Simulation summary

Q: What does DFT-r2SCAN give for belovite-type NaSr3Gd(PO4)3F (evaluated at temperature T = 300 K)?
A: The frequency below which heat is carried in 100 nm grains (50%) is 53 cm-1 and the frequency below which heat is carried in 100 nm grains (90%) is 162 cm-1.

Q: What does r²SCAN+U give for the manganese chromium tantalum oxide Mn2CrTaO6 (#146) (evaluated at temperature T = 300 K)?
A: The frequency below which heat is carried in 100 nm grains (50%) is 71 cm-1 and the frequency below which heat is carried in 100 nm grains (90%) is 236 cm-1.

Task: estimate the DFT-r2SCAN result for Cu6GeNbS8 (#186) (evaluated at temperature T = 300 K).
Answer: frequency below which heat is carried in 100 nm grains (50%) 42 cm-1 and frequency below which heat is carried in 100 nm grains (90%) 67 cm-1

Q: What does DFT-r2SCAN give for the barium dysprosium copper oxide BaDy2CuO5 (#62) (evaluated at temperature T = 300 K)?
A: The frequency below which heat is carried in 100 nm grains (50%) is 59 cm-1 and the frequency below which heat is carried in 100 nm grains (90%) is 185 cm-1.